Computed values

| Formula | System | Functional | Remark | Defect passivation energy, H$_2$ molecule reference, mid-gap Fermi level of amorphous InGaZnO$_4$ (negative = energy released) [eV] |
|---|---|---|---|---|
| complex of one oxygen vacancy and 2 hydrogen atoms near the a-SiO$_2$/a-InGaZnO$_4$ interface | 0.7 Å into the amorphous InGaZnO4 from interface 2 | HSE06 hybrid DFT | one site in one model; a lower structure may be missing; the passivant doesn't stay bonded at the defect; includes a wider rearrangement of the stack; an unsure charge correction; its depth differs with its charge; not checked against measurements | -3.59 |